At the DFT (r2SCAN) level, the (101) surface of HoAu4 [I4/m] (ending in Au over Au and Ho) shows a surface energy γ of 1.30 J m⁻².

According to r2SCAN+U, the (01-12) surface of BaNi3V2O8(OH)2 [R-3m] (ending in H over half a plane of Ni and O, from the bulk band edges) has an electron affinity χ of 2.76 eV.

At the r2SCAN with HSE06 band edges level, a Fe atom occupying a Ni lattice site (FeNi) in lapieite (CuNiSbS3) (remark: further charges may be stable) shows a zero-phonon line (ZPL) for electron capture at q = +1 of 0.77 eV, a lattice reorganization energy λ (e⁻ capture, initial q = +1) of 0.10 eV, a PL peak position for radiative electron capture by the +1 charge state of 0.67 eV and an emission bandwidth at 300 K for electron capture by a center of charge +1 of 0.17 eV.

According to DFT (r2SCAN), MnFe4SiB2 (101) [I4/mcm, #140] (terminated by half a layer of Si, with Fe beneath) has a work function φ of 4.40 eV.

At the r2SCAN+rVV10 level, Sr3Al2Bi4 (100) [C2/c, #15] (terminated by half a layer of Sr, with Bi beneath, from the bulk band edges) shows a valence band maximum below the vacuum level of 2.14 eV.

At the r2SCAN with HSE06 band edges level, an O vacancy (VO) in La(CO3)F [P-62m, #189] (3g site at (0.42, 0, 0.5), under growth conditions most favorable to the defect) (remark: The perfect crystal gains by a distortion that a defect or a carrier set off in another calculation, so it is probably unstable at 0 K, and these numbers are for the undistorted form) shows a defect formation energy at mid-gap of 1.96 eV.

At the DFT (r2SCAN) level, a self-trapped electron in ScGa7N8 [Cm] (remark: no self-trapped carrier was found) shows a self-trapping energy of 0.00 eV.

According to r2SCAN with HSE06 band edges, C on O's site in Cu2HgO4 [I41/a] (in equilibrium with the phases into which the crystal would decompose) (remark: further charges may be stable) has an E_f(q = +2, EF = E_VBM) of 5.80 eV and an E_f(q = +1, EF = E_VBM) of 6.51 eV.

According to PBE0, the complex formed by a native O interstitial and a F atom occupying an O lattice site (O(i)–F(O)) in A-La2O3 (remark: F_O–O_i(-1) has rearranged away from the named sites) has a binding energy of the complex (F(O)[+] + O(i)[2-] → (F(O)-O(i))[-], energy released on pairing) of 1.20 eV.

At the r2SCAN+U level, MnSiF6 (0001) [R-3, #148] (terminated by half a layer of Mn, with 3 F beneath, from the bulk band edges) shows an electron affinity χ of 2.86 eV.

At the r2SCAN with HSE06 band edges level, Lu6WO12 [R-3, #148] (remark: only lower bounds) shows a p-type doping limit above the VBM of 1.29 eV and an n-type pinning energy below the conduction band minimum of 0.58 eV.

At the r2SCAN+rVV10 with HSE06 band edges level, a Sn atom occupying an In lattice site (SnIn) in ZnIn2Se2S2 [P1, #1] (site 1a: 0.5 0.49 0.0) (remark: further charges may be stable) shows a N_unpaired (q = +1) of 0.00 and a N_unpaired (q = 0) of 1.